With r2SCAN, we obtain for orthorhombic PtBi2 (platinum dibismuthide) [Pbca] (r2SCAN-relaxed structure, a < b < c) (remark: without dispersion, so weakly bound layers or chains may lie too far apart) a G/A (ballistic) across (001) of 0.188 ×10¹⁵ S/m², a G/A (ballistic) across (100) of 0.177 ×10¹⁵ S/m², a G/A (ballistic) across (010) of 0.184 ×10¹⁵ S/m², a G/A (ballistic) across (110) of 0.175 ×10¹⁵ S/m², a G/A (ballistic) across (101) of 0.181 ×10¹⁵ S/m² and a G/A (ballistic) across (011) of 0.190 ×10¹⁵ S/m². With ωB97X-D3(BJ), we obtain for RuO4 + CH3OH → RuO3(CH3O)(OH) (addition, gas phase) a Hirshfeld stockholder charge of the first reactant's ruthenium atom of 1.07 e, a length of the reacting H–O bond in the second reactant of 0.96 Å and a MBO of the reacting H–O bond in reactant 2 of 0.98. With HSE06 on r2SCAN geometries, we obtain for an O atom (neighbours Zn at 1.99 Å (which has 4 O), In at 2.04 Å (4 O), In at 2.10 Å (5 O); 2.31 Å from the defect) at an O vacancy (charge +2; the missing O was bonded to 2 In, 1 Ga and 1 Zn; nearest metals In at 2.3 Å, Zn at 2.4 Å, In at 2.4 Å, Ga at 2.7 Å and Zn at 3.2 Å) in a-InGaZnO4 obtained at a quenching rate of 3 K ps⁻¹ (remark: such values missed their lab check; a learned potential made the glass) a ¹⁷O quadrupole coupling C_Q (eQV_zz/h) of 7.18 MHz and an EFG asymmetry parameter η of 0.24. With r2SCAN on HSE06 geometries, we obtain for Cr_i–Al_Si in diamond cubic elemental silicon [Fd-3m] (charge +1, spin 2, about Cs symmetry, nucleus: Si with 3 Si at 2.35 to 2.37 Å, 1 Al at 2.55 Å and 1 Cr at 2.65 Å, 2.65 Å from the atom with the most spin, mean of 2 alike) a ∫(ρ↑ − ρ↓) dV over the atom's Voronoi cell of 0.007 electrons. Calculations on the aqueous equilibrium [TeCl4(H2O)2] + Cl⁻ ⇌ [TeCl5]⁻ + 2 H2O with LC-ωPBE-D3(BJ)/SMD//B3LYP-D4 with no outer waters (remark: the same calculation in ωB97M-V/SMD missed its lab check; the method's mean absolute error on like measurements is 8.8 log units) yield a log10 of the complex formation constant at 25 °C of 12.3. With r2SCAN+rVV10, we obtain for the etch reaction AlF3(s) + 2 pyridine(g) → AlF3(py)2(g) (py = pyridine) of bulk AlF3 [R-3c] a ΔE_rxn per atom removed (overall reaction) of 0.53 eV. With PBEsol on r2SCAN+rVV10 geometries, we obtain for rutile TiO2 with 3 Sn for Ti in 8 formula units (one quasi-random cell, stress-free, space group Imm2, the ideal rutile cell's axes a ≤ b) (remark: this method missed its lab check; functionals give different space groups) an ion-clamped dielectric constant in the a direction of 5.89, a b-axis optical permittivity of 5.89 and an optical-frequency dielectric constant for E ∥ c of 6.90. With r2SCAN-D4//ωB97X-D3(BJ), we obtain for the gas-phase ion-pair process e⁻ + SiH2(NCO) → SiH2⁺ + NCO⁻ + e⁻ (remark: not checked against measurements) a thermodynamic threshold (T = 0 K) of 9.77 eV. Calculations on a C atom (bonded to 2 H, C and S) of intact adsorbed EtSH on hydroxylated anatase TiO2(001) slab with 4.7 terminally bound OH per nm² of surface (θ = 0.78 nm⁻²) with r2SCAN ΔSCF on r2SCAN+rVV10 geometries (remark: not checked against measurements; the real surface's full reconstruction is left out) yield a core-level C 1s binding-energy shift (relative to C bonded to 2 H, C and S in gaseous EtSH) of -0.66 eV, an initial-state part of the C 1s shift (relative to C bonded to 2 H, C and S in gaseous EtSH) of 0.73 eV and a final-state (screening) part of the C 1s shift (relative to C bonded to 2 H, C and S in gaseous EtSH) of -1.39 eV. With r2SCAN + Boltzmann transport with a constant mean free path, we obtain for D022 Al3Hf [I4/mmm] (r2SCAN lattice parameters and atomic positions) (remark: this method missed its lab check; a component's sign depends on the scattering that is assumed) a weak-field ordinary Hall coefficient at 295 K with the magnetic field along the a axis of 2.25 ×10⁻¹⁰ m³/C, a low-field ordinary R_H (295 K, H ∥ c) of 2.66 ×10⁻¹⁰ m³/C and a direction-averaged ordinary low-field Hall coefficient R_H at 295 K (negative for electrons) of 2.39 ×10⁻¹⁰ m³/C. With r2SCAN on HSE06 geometries, we obtain for v_O–In_Hf in monoclinic hafnium dioxide (charge -2, spin 1/2, on the O site with 3 Hf at a mean 2.08 Å, about C1 symmetry, nucleus: Hf with 7 O at 2.08 to 2.23 Å, 3.33 Å from the atom with the most spin) a ∫(ρ↑ − ρ↓) dV over the atom's Voronoi cell of 0.094 electrons. With LAK, we obtain for F substituting for O in a TiN(001)/monoclinic ZrO2(010)/TiN(001) stack (3-fold Zr-coordinated site in m-ZrO2, 9.8 Å from the electrode's outermost plane at interface 1, 9.2×10¹³ cm⁻²) (remark: one site in one model) a number of electrons donated to the metal gate by the defect, Bader partitioning of 0.37 and an atoms-in-molecules (AIM) net charge on the fluorine atom of -0.82 e.